## Sc₃CoC₄(112) (Immm), non-spin-polarized
r2SCAN meta-GGA results
surface energy σ: 1.67 J m⁻²

## TmPtP (P-6m2)
r2SCAN meta-GGA results
volumetric mass density: 11.92 g/cm^3
total density of states (TDOS) at EF: 0.33 per eV per atom

## Ba₃PdO (Pnma)
r2SCAN+rVV10 results
volume per atom: 29.4 Å³ per atom

## Rb2Mg3O4 (Ibam)
r2SCAN meta-GGA results
volume per atom: 16.2 Å³ per atom

## ScRh₃B₂ (P6/mmm)
r2SCAN meta-GGA results
volumetric mass density: 8.27 g/cm^3
energy above the convex hull of competing phases: 23 meV per atom
cohesive energy Ec: 6.14 eV atom⁻¹
total density of states (TDOS) at EF: 0.40 per eV per atom

## LaIr₂P (P6₂22)
r2SCAN meta-GGA results
volume per atom: 18.8 Å³ per atom

## germanium on germanium strained by +2.1% and incorporating arsenic–gallium pairs
DFT (PBEsol) results
strain magnitude in the barrier: 2.10 %

## IrPS (P213), (100) surface
r2SCAN meta-GGA results
ionization potential (IP): 5.24 eV

## CaZrTeO₆ (P312)
r2SCAN meta-GGA results
electronic part of the relative permittivity at the r²SCAN level: 3.56

## Ti₃Pt₁₁H₂ (C222)
r2SCAN meta-GGA results
ΔEf: -0.67 eV atom⁻¹

## ZrS3 (P21/m)
r2SCAN+rVV10 results
volume per atom: 20.9 Å³ per atom

## Si: silicon with 1 Pt and 1 H added, structure c78ee0
PBEsol results
energy change from the start: -0.44 eV

## Lu₂Te₃ (R3̄), hydrogen interstitial (Hᵢ)
the study of a defect (r2SCAN+rVV10, against HSE06's band edges) results
E_f(defect) at EF = (EV + EC)/2 for the most favorable chemical potentials: 1.62 eV

## AcInO₃ (Pnma)
r2SCAN meta-GGA results
volumetric mass density: 8.79 g/cm^3
energy above the convex hull of competing phases: -63 meV per atom
cohesive energy Ec: 5.68 eV atom⁻¹

## Be₄TeO₇ (F4̄3m)
r2SCAN meta-GGA results
volumetric mass density: 4.20 g/cm^3
energy above the convex hull of competing phases: -62 meV per atom
cohesive energy Ec: 5.47 eV atom⁻¹
measured: density = 4.2 g/cm³ (cubic, powder, measured density)

## La₃Y (Pm3̄m)
DFT (PBE) results
volumetric mass density: 5.84 g/cm^3
energy above the convex hull of competing phases: 13 meV per atom
cohesive energy Ec: 4.21 eV atom⁻¹
total density of states (TDOS) at EF: 1.49 per eV per atom